Simulation summary

Formula  Case  Theory  Remark  Result
fluorine substituting for oxygen in amorphous indium gallium zinc oxide (In:Ga:Zn = 1:1:2)  O site, original bond lengths Ga–O 1.90 Å, Zn–O 2.08 and 2.25 Å, In–O 2.09 Å, E$_{F}$ at the CBM, referenced to ½F$_{2}$ and ½O$_{2}$  HISS  a learned potential made the glass; not checked against measurements; one site in one model; the ion has left its site, so it's more like an interstitial near a neutral vacancy; includes a lasting rearrangement of the glass  E$_{form}$, charge state -1 -0.14 eV
CH2CH(O)CHC adsorbed on Ir(111)  -  optB88-vdW//rev-vdW-DF2  the same calculation in rev-vdW-DF2 missed its lab check  formation energy taking CH$_{4}$(g), H$_{2}$O(g) and H$_{2}$(g) as reference states 3.95 eV
cyclo[CH(SiCl2)CHCHCHCH] adsorbed on Ni-terminated δ-Ni2Si(100) (axes b < a < c)  -  optB88-vdW//rev-vdW-DF2  the same calculation in rev-vdW-DF2 missed its lab check  formation energy (gas-phase reference states: HCl, SiH$_{4}$, CH$_{4}$, H$_{2}$) 1.38 eV
C$_{2}$H$_{5}$_ads on copper (111)  -  rev-vdW-DF2  this method missed its lab check  reaction energy of formation from gaseous CH$_{4}$ and gaseous H$_{2}$ 1.63 eV